First-principles data

At the PBE0-D3(BJ)//ωB97X-D3(BJ) level, gaseous Ru(NH2)2 (name: diamidoruthenium) (remark: not checked against measurements; a ground state's spin is unsure) shows an ionisation energy (vertical) of 7.50 eV, an adiabatic ionisation energy of 7.28 eV and an electron affinity (vertical) of 0.53 eV.

According to r²SCAN-D4//ωB97X-D3(BJ), gaseous PH(CF3) (name: hydrido(trifluoromethyl)phosphorus) (remark: not checked against measurements) has an ionisation energy (vertical) of 10.50 eV, an IE_ad (rearranged cation structure) of 8.34 eV, an electron affinity (vertical) of 1.75 eV, an adiabatic electron affinity (AEA) of 1.94 eV and a vertical detachment energy of the anion of 2.05 eV.

According to B2GP-PLYP-D3(BJ)//ωB97X-D3(BJ), gaseous InCl(NMe2)2 (name: chlorobis(dimethylamido)indium) (remark: not checked against measurements) has an ionisation energy (vertical) of 7.94 eV, an adiabatic ionisation energy of 7.54 eV, an adiabatic electron affinity (AEA) of 1.23 eV and a vertical detachment energy of the anion of 2.22 eV.

At the ωB97M-V//ωB97X-D3(BJ) level, gaseous Rh(CO)(NH3) (name: ammine(carbonyl)rhodium) (remark: not checked against measurements) shows an ionisation energy (vertical) of 6.94 eV.

At the r²SCAN-D4//ωB97X-D3(BJ) level, gaseous InCl(PH3) (name: chloro(phosphine)indium) (remark: not checked against measurements) shows an ionisation energy (vertical) of 8.66 eV, an adiabatic ionisation energy of 8.13 eV, an electron affinity (vertical) of 0.38 eV, an adiabatic electron affinity (AEA) of 0.50 eV and a vertical detachment energy of the anion of 0.58 eV.

At the PBE0-D3(BJ)//ωB97X-D3(BJ) level, gaseous Ir(SiH3) (name: (silyl)iridium) (remark: not checked against measurements) shows an ionisation energy (vertical) of 8.61 eV, an IE_ad (rearranged cation structure) of 7.15 eV, an electron affinity (vertical) of 1.63 eV, an adiabatic electron affinity (AEA) of 1.80 eV and a vertical detachment energy of the anion of 1.88 eV.

At the CCSD(T)//ωB97X-D3(BJ) level, gaseous Ir(OMe)2 (name: dimethoxoiridium) (remark: not checked against measurements; a ground state's spin is unsure) shows an ionisation energy (vertical) of 8.20 eV, an adiabatic ionisation energy of 7.28 eV, an electron affinity (vertical) of 1.07 eV and an adiabatic electron affinity (AEA) of 1.71 eV.

According to r²SCAN-D4//ωB97X-D3(BJ), gaseous MnCl2 (name: manganese dichloride) (remark: not checked against measurements) has an ionisation energy (vertical) of 10.37 eV, an adiabatic ionisation energy of 10.23 eV, an electron affinity (vertical) of 1.32 eV, an adiabatic electron affinity (AEA) of 1.33 eV and a vertical detachment energy of the anion of 1.38 eV.